Compound; Symmetry; System; Functional; Remark; Result
B2Hf; P6/mmm, hexagonal; C bound to the B vacancy, C at a site neighboring 3 B; r2SCAN meta-GGA; -; "q_Bader(C) -2.06 e; carbon atomic volume V from Bader partitioning 11.5 Å³"
polar orthorhombic (Pca21) ZrO2 with La on 6.25% of the cation sites and compensating vacancies on 1.56% of the O sites; -; (111) film with ε_xx = ε_yy = -1% in the film plane, one Zr30La2O63 SQS supercell, homogeneous reversal, former spacer layers carrying the polarization afterwards and former polar layers acting as spacers; r2SCAN+rVV10; -; "mean anion displacement relative to the cations 0.522 angstrom; anion effective charge Z_eff averaged over its displacement -1.97 e"
unsupported (110) slab of rutile TiO2 (space group P42/mnm) containing 6 cation layers; -; 2×1 lateral cell (38 Å²), no adsorbates, 1 substitutional Si at Ti sites, dopants in the film centre; PBEsol on r2SCAN+rVV10 geometries; not checked against measurements; "solution energy (taking up α-cristobalite and giving off rutile TiO2) 0.893 eV per Si; absolute change in vacuum-level offset upon doping 0.16 eV"
water-solvated [Pd(CH2N5)(CH3N5)(OH)(H2O)] complex; -; "square planar, singlet, ligand bound by 2 ring N, protonated at ring N; ligand, in any protonation state: 5-aminotetrazolate"; B3LYP-D4/C-PCM with no outer waters; -; "bond distance d(O–H) for the H with the most positive atomic charge 0.973 angstrom; vibrational ZPE 416.5 kJ/mol; co-ordination number of the palladium centre 4"
GaN(10-10) terminated by one F per top Ga and one H per top N, with 1.0 N/nm² substituted by 3 F apiece; -; removal of one surface atom as GaF3(g), 0.99 nm² surface cell; rev-vdW-DF2//r2SCAN+rVV10; "not checked against measurements; a rebuilt layer, which a real surface needn't reach; an upper bound"; lowest removal energy found among the sites, with any ligands supplied by the surface 1.42 eV
amorphous InGaZnO4 surface with an OH density of 6.9 nm⁻²; -; etch step *Zn + *OH + HF(g) → *Zn-F + H2O(g) (HF turning OH into H2O, with its F going to Zn), 1.16 nm² surface cell; HSE06-D3(BJ)//r2SCAN+rVV10; "not checked against measurements; a better way to the gas may need less; one patch of a glass that a learned potential made; the saddle covers only part of the step; the surface is metastable, as it has a lower form"; overall energy barrier, desorption included (largest energy rise from any state to any later state) 1.44 eV
3C-CSi; F-43m, cubic; Rh-for-Si substitution (RhSi), 3C polytype, charge 0, spin 1/2, about C3v symmetry, nucleus: Si with 4 C at 1.86 to 1.89 Å, 3.12 Å from the atom with the most spin, mean of 3 alike; r2SCAN on HSE06 geometries; the isotropic part lacks core polarization; "Si-29 contact hyperfine constant -9.98 MHz; axial component b of the ²⁹Si hyperfine tensor (A∥ = a + 2b) -1.09 MHz"
SiHI2 + HBr abstraction channel of the gas-phase Br + SiH2I2 reaction; -; -; transition-state theory with Eckart tunneling on PBE0-D3(BJ)//ωB97X-D3(BJ); overstated, as the saddle lies below the reactants; "base-10 logarithm of the limiting high-pressure rate constant k_∞ in cm³ molecule⁻¹ s⁻¹ at 100 °C -9.6; base-10 logarithm of the limiting high-pressure rate constant k_∞ in cm³ molecule⁻¹ s⁻¹ at 200 °C -9.5; base-10 logarithm of the limiting high-pressure rate constant k_∞ in cm³ molecule⁻¹ s⁻¹ at 300 °C -9.5; base-10 logarithm of the limiting high-pressure rate constant k_∞ in cm³ molecule⁻¹ s⁻¹ at 400 °C -9.5"
zinc-blende SZn; -; Sb-for-Zn substitution (SbZn); r2SCAN meta-GGA; -; "nearest-neighbour distance d_NN of Sb (neighbour: S), charge +3 2.37 angstrom; antimony displacement from the lattice site in the +3 charge state 0.03 angstrom; nearest-neighbour distance d_NN of Sb (neighbour: S), charge +2 2.49 angstrom; antimony displacement from the lattice site in the +2 charge state 0.03 angstrom; nearest-neighbour distance d_NN of Sb (neighbour: S), charge -1 2.60 angstrom; antimony displacement from the lattice site in the -1 charge state 0.94 angstrom"
HfO4Zr; Pc, monoclinic; defect pair of a N-for-O substitution and a Si-for-Hf substitution (NO–SiHf), polar orthorhombic phase, Hf and Zr in alternate (001) planes, charge +2, spin 1/2, on the O site with 2 Hf and 2 Zr at a mean 2.19 Å, about C1 symmetry, nucleus: O with 1 Hf at 2.05 Å and 2 Zr at 2.05 to 2.13 Å, 2.87 Å from the atom with the most spin; r2SCAN on HSE06 geometries; -; "¹⁷O nuclear quadrupole coupling e²Qq/h 1.22 MHz; spin-up minus spin-down electron count in the atom's Voronoi cell 0.007 electrons"
amorphous ternary oxide containing gallium and zinc in a mole ratio of 1 to 2; -; "Zn atom (bonded to 4 O; 3.91 Å from the defect) at an O vacancy (charge 0; the missing O was bonded to 1 Ga and 3 Zn; nearest metals Zn at 1.4 Å, Ga at 1.7 Å, Zn at 1.9 Å, Zn at 2.4 Å and Zn at 3.4 Å)"; LAK on r2SCAN geometries; "such values missed their lab check; a learned potential made the glass"; ⁶⁷Zn quadrupole coupling C_Q (eQV_zz/h) 23.5 MHz
Ge(111), with one H on each top Ge atom; -; etch step (*Ge)GeH2F → *GeF + GeH2(g) (GeH2 leaving), 1.25 nm² cell; r2SCAN+rVV10; the saddle covers only part of the step; ΔZPE‡ -0.06 eV